Computed values

Formula; Space group; Case; Functional; Remark; CBM effective mass [mₑ]
BiITe; P3m1; two-dimensional crystal, 1 layer; PBE+D3(BJ); -; 0.19
Al4AsP3; P-43m; -; PBE; -; 0.30
Cl2InTe2Y; Pc; -; LDA; doubtful; 1.09
2H-SSeW; -; two-dimensional crystal, 3 layers; PBE+D3(BJ); -; 0.59
MgSe2Zn; R3m; -; LDA; -; 0.11
GeMg2O6Sn; R3; -; PBE; -; 0.27
CdMgO4Zn2; Amm2; -; PBE+D3; -; 0.19
GeSb2Se2Te2; R3m; two-dimensional crystal, 1 layer; PBE+D2; -; 0.13
SeTeW; P63mc; -; PBE; -; 0.46
Ge2MgN8Si2Zn3; P1; -; LDA; -; 0.30
Ge2HfN8Si3; Cm; -; PBEsol; -; 0.38
CdMgO3Zn; Cm; -; PBEsol+D3(BJ); -; 0.19